Calculations on Al1 Cu1 Se1 Te1 (space group Cc) with r²SCAN yield a κph,a (300 K, r2SCAN BTE) of 6.49 W/(m·K), a b-axis κl at T = 300 K obtained by solving the BTE with the r²SCAN functional of 6.10 W/(m·K), a c-axis phonon thermal conductivity κph at T = 300 K (Boltzmann transport equation, r²SCAN meta-GGA) of 7.02 W/(m·K), a thermal-conductivity-weighted median phonon mean free path at 300 K from r2SCAN BTE calculations of 149.6 nm, a Tr(κL)/3 of the isotopically pure material at 300 K (BTE, r2SCAN functional) of 6.66 W/(m·K) and a τ_4ph⁻¹/τ_tot⁻¹ for heat-carrying modes (r2SCAN-BTE, T = 300 K) of 13.3 %.

Calculations on Rh2 Sr2 Zn1 (space group Immm) with r²SCAN yield a cell volume per atom of 22.4 Å^3/atom.

With r2SCAN+rVV10, we obtain for Cd1 Ge1 In2 N4 (space group Pmn21) a cell volume per atom of 14.2 Å^3/atom.

Calculations on wurtzite-stannite Cu2CdSiS4 (temperature: 300, bands: hse06, carriers: holes, doping: 19) with r2SCAN's bands fitted to HSE06's (with spin-orbit coupling) yield an electronic band gap used (HSE06 hybrid functional, spin-orbit effects included) of 2.33 eV.

With r2SCAN+rVV10, we obtain for hafnium diarsenide (space group Pnma) an E_form of -0.88 eV/atom.

With r²SCAN, we obtain for Nb3B4 (space group Immm) an E_form of -0.84 eV/atom.

Calculations on As1 Bi2 S2 (space group C2/m) with r2SCAN+rVV10 yield a density of 7.19 g/cm³, a formation energy ΔEcp relative to the most competing phases of 15 meV/atom and a cohesive energy of 3.16 eV/atom.

With r²SCAN, we obtain for Ge6 Nb5 Ti5 (space group Amm2) a density of 7.04 g/cm³, a formation energy ΔEcp relative to the most competing phases of 61 meV/atom, a cohesive energy of 5.54 eV/atom and a total density of states (TDOS) at EF of 0.60 per eV per atom.